DFT results

Ba3Pd3Zn3GaSi2 (space group Cm) | PBEsol (remark: doubtful) | energy of mixing from BaPdZnGa and BaPdZnSi in the R3m structure: 2.427 meV/atom